Simulation summary

Compound & Symmetry & System & Theory & Remark & Result \\
\hline
InGaZnO₄ in the amorphous state & - & O atom (bonded to 1 In and 2 Ga; 2.67 Å from the defect) at an O vacancy (charge 0; the missing O was bonded to 1 In, 1 Ga and 1 Zn; nearest metals Zn at 1.7 Å, Ga at 1.7 Å, In at 2.5 Å, Ga at 2.6 Å and In at 2.9 Å) & r2SCAN & such values missed their lab check; a learned potential made the glass; includes a lasting rearrangement of the glass & ¹⁷O C_Q 4.21 MHz; electric-field-gradient (EFG) asymmetry η 0.17 \\
the second transition state in the aqueous oxidation of the Si-Si bond of SiH2(OH)-Si(OH)3 (a cluster model of silicon) by peracetic acid & - & 3 further explicit waters, etchant at 1 mol/L, multistep oxidation; at this point: Si-O forms, Si-Si breaks and O-O breaks & ωB97M-V/SMD//B3LYP-D4 & - & WBI of the Si–Si bond to the leaving group 0.73; IAO atomic charge at the Si centre 0.73 e; IAO charge q(Si) of the leaving atom 1.54 e; WBI of the forming Si–O bond 0.15 \\
the gas-phase ion-pair formation e⁻ + Bi(OMe)2 → Bi(OMe)⁻ + OCH3⁺ (rearranged) + e⁻ & - & - & PBE0-D3(BJ)//ωB97X-D3(BJ) & not checked against measurements & thermochemical threshold at 0 K 8.17 eV \\
low quartz (O₂Si) & - & C_Si-Sn_Si pair, charge +1, C1 symmetry, local vibrational mode: the 2nd highest of 2 & RPBE at r2SCAN's lattice & its lab check passed, but had no case like this & vibrational frequency in the harmonic approximation 1422 cm-1 \\
gas-phase DEA reaction BH₂(SiH₃) + e⁻ → BH(SiH₃)⁻ + H & - & - & CCSD(T)//ωB97X-D3(BJ) & not checked against measurements & thermochemical threshold at 0 K 3.29 eV \\
a shorted capacitor of tetragonal (P4mm) BaTiO3 (001) between TiN(001) electrodes & - & 17 cation planes thick, ending in BaO, rock-salt TiN strained to fit the film, abrupt single-domain model & TASK on r2SCAN+rVV10 geometries & the same calculation in HSE06 missed its lab check; the electrode is strained by up to 6.1%; carriers spilled into the film in r2SCAN+rVV10, so barriers and fields reflect a pinned band edge, not the interface & EC − EF at the interface that the polarisation points away from -0.45 eV; electron Schottky barrier height with polarization pointing toward the interface 0.03 eV; hole Schottky barrier height with polarization pointing away from the interface 3.08 eV; hole barrier Φh at the interface with positive bound polarization charge 2.60 eV \\
amorphous HfSiO4 & - & - & PBEsol on r2SCAN+rVV10 cells & a learned potential made the glass & theoretical band gap including tail states 4.25 eV \\
reaction Ti(CH3CH(CH3)O)4* → Ti(CH3CH(CH3)O)3* + CH3CH(CH3)O* on Si-terminated C54-TiSi2(111) precovered with 17.6 Ti per nm² & - & lateral cell area: 1.82 nm² & harmonic transition-state theory on optB88-vdW//rev-vdW-DF2 & the same calculation in rev-vdW-DF2 missed its lab check on clean surfaces' barriers; only an estimate, as no saddle converged; may be too fast, as any rise to the separated fragments isn't counted & log10 of the reactive sticking probability at 300 °C 0.0 \\
intermediate complex in the gas-phase conversion of RhCl(CO)₂ and SiH₂Cl₂ into Rh(SiHCl₂)(CO)₂ and HCl & - & S = 0, its only reacting bonds being the original Rh–Cl and the newly formed Rh–Si & PW6B95-D3(BJ)//ωB97X-D3(BJ) & not checked against measurements & enthalpy change from the free reactants at 298 K -83.3 kJ/mol \\
TiF₄ + SiH₃N(CH₃)₂ → Ti(N(CH₃)₂)F₃ + SiH₃F (ligand exchange, gas phase) & - & - & PW6B95-D3(BJ)//ωB97X-D3(BJ) & not checked against measurements & 298 K activation enthalpy for the singlet channel measured from the separated-reactant asymptote -1.6 kJ/mol \\
RP-structured Sr₂TiO₄ & - & (001) film, +1% epitaxial strain, I4/mmm phase, ideal RP cell axes, a ≤ b & PBEsol on r2SCAN+rVV10 geometries & this method missed its lab check & electronic contribution to the permittivity along a 5.10; high-frequency relative permittivity ε∞ in the b direction 5.10; c-axis electronic dielectric constant 4.83 \\
vacancy-compensated Yb-doped Pca2₁ ZrO₂, Yb on 6.25% of cation sites and vacancies on 1.56% of O sites & - & stress-free, Zr₃₀Yb₂O₆₃ SQS supercell, one configuration & LDA & not checked against measurements & mean optical dielectric constant 5.40 \\
reaction RuO(chd)* → Ru(chd)* + O* on Ru(0001) & - & chd: 1,3-cyclohexadiene & rev-vdW-DF2 & this method missed its lab check; the barrier may be far too high, as the path may not begin at the reactant's lowest pose & transition-state energy relative to the adsorbed reactant 0.50 eV \\
3-layer stack of InSe in AbbA CaaC AbbA stacking & - & stacking listed bottom to top, anions in uppercase, symmetric dual-gate doping, electronic temperature 300 K, fixed atomic positions & rev-vdW-DF2 & not checked against measurements & share of the doped holes in layer 1 from the bottom at p2D = 3×10¹³ cm⁻² 0.29; share of the doped holes in layer 2 from the bottom at p2D = 3×10¹³ cm⁻² 0.43; share of the doped holes in layer 3 from the bottom at p2D = 3×10¹³ cm⁻² 0.29; share of the doped holes in layer 1 from the bottom at p2D = 1×10¹³ cm⁻² 0.27; share of the doped holes in layer 2 from the bottom at p2D = 1×10¹³ cm⁻² 0.46; share of the doped holes in layer 3 from the bottom at p2D = 1×10¹³ cm⁻² 0.27 \\
CH₃C(CH)CH₂(a) → CH₃CCH₂(a) + CH(a), TiN(100), N/Ti termination & - & - & harmonic transition-state theory on RPBE//rev-vdW-DF2 & - & lg(k_fwd/s⁻¹) at 200 °C -8.3; lg(k_fwd/s⁻¹) at 300 °C -4.6; lg(k_fwd/s⁻¹) at 400 °C -2.1; log10 of the reverse rate constant in s⁻¹ at 300 °C, per site at unit coverages 6.2 \\
rock-salt PY & - & r2SCAN-relaxed structure & LAK & its Fermi surface is small, so slight doping could change this greatly & Fermi velocity averaged over the Fermi surface 4.74 ×10⁵ m/s \\
bare m-HfO₂(-111) surface & - & Hf atom (bonded to 3 N and 5 C, and to 2 O of the surface) of intact adsorbed HfCp(NMe2)3, at a coverage of 0.76/nm² & r2SCAN+rVV10 & - & height relative to the topmost heavy atom of the surface before adsorption 1.8 Å \\
Rh single atom on free-standing 1H-phase MoS₂ monolayer with one Nb dopant occupying one Mo site & - & - & RPBE on r2SCAN+rVV10 geometries & not checked against measurements; assumes that the spin changes freely & energy barrier for passing through the monolayer from the landing site 4.27 eV \\
otherwise H-covered Si(001)-(2×1) with SB steps (rebonded) & - & reaction Al(CH3)3(g) → Al(CH3)2* + CH3* (dissociative adsorption) at two neighbouring rebonded atoms at a step's foot (bare Si and bare Si), lateral cell area of 4.73 nm² & r2SCAN+rVV10 & this method missed its lab check on barriers; no saddle was found; the barrier from the intact adsorbed state is unknown & activation barrier relative to the start of the reaction pathway 0.00 eV \\
pseudomorphic 2 ML Ru/Ir(111) & - & - & r2SCAN+rVV10 & the added element's arrangement is assumed & E_vac − EF 5.0 eV \\
ZnO & P63mc & Ca on Zn's site at the prismatic stacking fault on (11-20), with a shift of 1/2[1-101], charge 0 & r2SCAN & - & net atomic charge of Ca from Bader analysis, site nearest the fault plane 1.55 e; dNN(Ca), site closest to fault plane 2.182 Å; net atomic charge of Ca from Bader analysis, far from the fault 1.54 e; shortest interatomic distance to Ca at a site far from the fault 2.186 Å; relaxation volume far from the fault 8.8 Å³ \\
amorphous Si₃N₄ surface with 4.3 NH₂ nm⁻² and 4.3 NH nm⁻² & - & (cyclopentadienyl)trimethoxohafnium adsorbed on a full inhibitor layer of acetylacetone (enol) (bound by Hacac + NH2* → C5H7O2* + NH3; 3.4 per nm²), 1.16 nm² slab cell, gas phase at 10 Pa & transition-state theory on r2SCAN+rVV10 & not checked against measurements; one patch of a glass that a learned potential made; the slab has a lower form; with estimated vibrations & lg θeq for molecular adsorption at 250 °C, with no reactions considered -6.9 \\
lone Ir ad-atom on Al(111) & - & - & transition-state theory on PBEsol & the same calculation in r2SCAN+rVV10 missed its lab check on barriers; the adatom is metastable, as it's lower once it enters or rearranges the surface; the prefactor is assumed, and may be tenfold off & single-path hopping rate in the most favourable direction at 25 °C 4.7e+08 s⁻¹; single-path hopping rate in the most favourable direction at 100 °C 3.9e+09 s⁻¹; single-path hopping rate in the most favourable direction at 250 °C 4.9e+10 s⁻¹; single-path hopping rate in the most favourable direction at 400 °C 2.1e+11 s⁻¹ \\
single In atom adsorbed on a suspended 2H-WSe₂ monolayer & - & - & rev-vdW-DF2 & - & most stable charge state for EF at midgap 1 e \\